amorphous Si3N4, one Ne atom, at one cell's bottleneck, in a ring of 5 Si and 5 N atoms, centred 1.28 Å from the nearest atom of the undisturbed glass, closest contact Ne to Si 2.08 Å, at the transition state; r2SCAN+rVV10 (remark: a learned potential made the glass; bonds of the glass change); Ne Bader charge -0.09 e; maximum displacement d_max of any glass atom 1.04 Å; glass deformation energy E_def 1.95 eV; host distortion energy retained after the gas is removed 0.18 eV
Al_Zn at the 180° (21-30) domain wall in wurtzite ZnO, IDB* with kinks 2.5 u.c. apart, migration step = shift of the existing kinks, q = +1, A_wall = 89 Å² per defect; HSE06 on r2SCAN+rVV10 geometries (remark: not checked against measurements); Eb of the pristine domain wall (same wall area) 0.486 eV
Mo (Im-3m), substitutional Nb solute on the Mo site at a coherent (112) twin boundary; RPBE on r2SCAN geometries (remark: not checked against measurements); E_seg at the site nearest the fault plane, negative for binding 0.034 eV
gaseous Ga(MeCp), name: (methylcyclopentadienyl)gallium; CCSD(T)//ωB97X-D3(BJ) (remark: not checked against measurements); vertical IE 8.53 eV; adiabatic ionisation energy 7.97 eV
ZrO2 (Pca21), vanadium (V, which isn't a vacancy) on Zr's site; DD-RSH-CAM (remark: this method missed its lab check on levels); photoluminescence linewidth at 300 K for recombination of a conduction-band electron with the defect in charge state 0 0.91 eV
GaInZnO4 (R3m), oxygen vacancies, ordered cell, site: O (nearest neighbors 3 Ga, 1 Zn), charge state: +2, defect conc.: 1e20 cm^-3, carrier scattering excluded; r2SCAN + T-matrix and Boltzmann transport (remark: this method missed its lab check on dopants that give free carriers; the defect's scattering is probably a little low; the change in the bonds probably reaches beyond the atoms calculated; the real, disordered material conducts heat much less well; a lower structure may have been missed; this charge state may not be the stable one); mode-averaged phonon-defect scattering rate at ν = 0.5 THz 0.035 ns⁻¹; mode-averaged phonon-defect scattering rate at ν = 1 THz 0.52 ns⁻¹; mode-averaged phonon-defect scattering rate at ν = 1.5 THz 2.6 ns⁻¹; mode-averaged phonon-defect scattering rate at ν = 2 THz 8.4 ns⁻¹; mode-averaged phonon-defect scattering rate at ν = 3 THz 68 ns⁻¹; mode-averaged phonon-defect scattering rate at ν = 4 THz 85 ns⁻¹
Re substituted at the Ta position in non-crystalline TaN, site average; RPBE on r2SCAN geometries (remark: not checked against measurements; a learned potential made the glass; other atoms move most in some hops; the electronic state varies in some hops; sites were chosen for an easy hop of the host's atom); activation barrier for a jump into an adjacent vacant Ta site 1.07 eV
CH2NH* → CH2* + NH* on Si-terminated CoSi2(111); r2SCAN+rVV10//rev-vdW-DF2 (remark: not checked against measurements); surface reaction energy ΔE, each adsorbate in its own cell 0.39 eV
lone Zn atom on free-standing graphene with a V3 trivacancy; r2SCAN+rVV10 (remark: this method missed its lab check); binding energy at the most stable site, relative to the free atom (positive = bound) 2.92 eV; ΔE at the most stable site vs. bulk Zn -1.23 eV; energy of the most strongly bound site measured from the adatom state on the pristine sheet -2.77 eV
reaction Ta((CH3)3CN)(N(CH3)2)2(NH)* → Ta((CH3)3CN)(N(CH3)2)2* + NH* on N-terminated ε-TaN(10-11); r2SCAN+rVV10//rev-vdW-DF2 (remark: the same calculation in rev-vdW-DF2 missed its lab check); reaction barrier measured from the adsorbed reactant 0.72 eV
the reaction Ru(C6H6)* → Ru(cyclo[CCHCHCHCHCH])* + H* on Ru/Si-terminated CsCl-type RuSi(110); harmonic transition-state theory on optB88-vdW//rev-vdW-DF2 (remark: the same calculation in rev-vdW-DF2 missed its lab check on barriers); log10 k_fwd (s⁻¹) at 200 °C -5.0; log10 k_fwd (s⁻¹) at 300 °C -2.0; log10 k_fwd (s⁻¹) at 400 °C 0.2; log10 kb (s⁻¹ per site, unit coverages) at 300 °C 9.6
the reaction Al(CH2CHCH2)(C2H5)* → Al(CH2CHCH2)* + C2H5* on Al/Ni-terminated NiAl(110); r2SCAN+rVV10//rev-vdW-DF2 (remark: this method puts whole depositions too far uphill); surface reaction energy ΔE, each adsorbate in its own cell 0.58 eV
diamond-cubic Ge (Fd-3m), substitutional lead atom (PbGe), charge-neutral; PBEsol; Pb–Ge distance to the 4 nearest Ge neighbors 2.64 Å
3C-GaP, phosphorus vacancy defect (VP), charge +2, spin 1/2, about C3v symmetry, nucleus: P with 4 Ga at 2.35 to 2.37 Å, 5.77 Å from the atom with the most spin, mean of 6 alike; r2SCAN on HSE06 geometries (remark: this charge is never the stable one; the isotropic part lacks core polarization); ³¹P isotropic hyperfine interaction a_iso 14.1 MHz; dipolar ³¹P hyperfine coupling T (A∥ = A_iso + 2T) 1.30 MHz
perovskite SrTiO3 with 3 Ba for Sr in 4 formula units, lowest arrangement found, (001) film at +1% biaxial strain, space group Pmm2, pseudocubic axes a ≤ b; LDA (remark: the same calculation in PBEsol on the r2SCAN+rVV10 structure missed its lab check; for one orientation of the dopants); ε∞ along a 6.01; bb component of the electronic dielectric tensor 6.01; clamped-ion dielectric constant in the c direction 6.43
extra Ru atom in organosilicate glass (SiCOH) with one methyl group to each Si, average of the lowest-energy sites of the cells; r2SCAN+rVV10 on r2SCAN geometries (remark: not checked against measurements; the glass is a bond-switching model); charge-state transition level (2+/1+) referenced to the VBM 0.83 eV; charge-state transition level (1+/0) referenced to the VBM 2.16 eV; charge-state transition level (0/1-) referenced to the VBM 4.62 eV